Computed values

1. a-Si$_3$N$_4$ slab terminated by NH$_2$ (4.3 nm⁻²) and NH (4.3 nm⁻²), reaction N-H* + Hf(NMe2)4 → N-Hf(NMe2)3* + HNMe2 (Hf(NMe2)4 = tetrakis(dimethylamido)hafnium) at a full inhibitor layer of benzoic acid (bound by PhCOOH + NH2* → C7H5O2* + NH3; 4.3 per nm²), 1.16 nm² cell: HSE06-D3(BJ)//r2SCAN+rVV10 (remark: not checked against measurements; from a constrained structure, not a true saddle; its edge-sharing tetrahedra may be unusually reactive; one patch of a glass that a learned potential made; the slab has a lower form) TS energy relative to separated reactants 7.76 eV, energy barrier with respect to the adsorbed state 8.56 eV, transition-state destabilization by the inhibitor (positive if raised), inhibited minus uninhibited surface at their respective best sites 8.69 eV